First-principles data

4H-silicon carbide, nitrogen–carbon defect pair (N_i–C_i), 4H structure, net charge +1, Cs-symmetric geometry
functional: HSE06 at r2SCAN's lattice
minimum C-C bond distance at the defect site: 1.339 angstrom
N–C bond length at the defect: 1.421 angstrom